Sn4As3 (space group R-3m) by r2SCAN+rVV10 -> Sn 5s contribution to N(E<sub>F</sub>) in states per eV per Sn atom 0.093, Sn 5p contribution to N(E<sub>F</sub>) in states per eV per Sn atom 0.15, As 4s contribution to N(E<sub>F</sub>) in states per eV per As atom 0.021, As 4p contribution to N(E<sub>F</sub>) in states per eV per As atom 0.24
ordered Pd<sub>3</sub>In<sub>0.75</sub>Al<sub>0.25</sub> (space group No. 123) by DFT-r2SCAN -> Pd 4d contribution to N(E<sub>F</sub>) in states per eV per Pd atom 0.71, In 5s contribution to N(E<sub>F</sub>) in states per eV per In atom 0.18, In 5p contribution to N(E<sub>F</sub>) in states per eV per In atom 0.16, Al 3p contribution to N(E<sub>F</sub>) in states per eV per Al atom 0.13
Y<sub>2</sub>Co<sub>3</sub>Ru (space group No. 166) by DFT-r2SCAN -> Y 4d contribution to N(E<sub>F</sub>) in states per eV per Y atom 0.27, Co 3d contribution to N(E<sub>F</sub>) in states per eV per Co atom 0.59, Ru 4d contribution to N(E<sub>F</sub>) in states per eV per Ru atom 0.36
MgRh2Pt (space group Imma) by DFT-r2SCAN -> Rh 4d contribution to N(E<sub>F</sub>) in states per eV per Rh atom 1.00, Pt 5d contribution to N(E<sub>F</sub>) in states per eV per Pt atom 0.47